{"formula": "YAlCO", "sg": "P63mc", "case": "(11-20) surface, 3.4 Å film", "xc": "HSE06 hybrid DFT", "electron affinity χ [eV]": 1.75}
{"formula": "Na2H6PtO6", "sg": "No. 147", "case": "ultrathin sheet, 2L", "xc": "vdW-DF-cx", "electron affinity χ [eV]": 2.01}
{"formula": "MgTl2SiTe4", "sg": "I-42m", "case": "(100) surface, 12.5 Å film", "xc": "HSE06 hybrid DFT", "electron affinity χ [eV]": 4.53}
{"formula": "(010)-oriented Cs2CaClI3 surface", "sg": "No. 71", "case": "d_slab = 12.1 Å", "xc": "r2SCAN+D3(BJ)", "electron affinity χ [eV]": 1.30}
{"formula": "(11-20)-oriented CsYCdBr6 surface", "sg": "No. 149", "case": "d_slab = 14.3 Å", "xc": "r2SCAN meta-GGA", "electron affinity χ [eV]": 3.50}
{"formula": "2H-CuAlO2", "sg": "P63/mmc", "case": "(10-10) surface, 9.9 Å film", "xc": "N12-SX", "electron affinity χ [eV]": 2.32}
{"formula": "NaAuO2", "sg": "Cmcm", "case": "(100) surface, 5.4 Å film", "xc": "r2SCAN+D4", "electron affinity χ [eV]": 3.89}
{"formula": "(001)-oriented KGaH2 surface", "sg": "No. 63", "case": "d_slab = 18.0 Å", "xc": "DFT-LDA", "electron affinity χ [eV]": 2.50}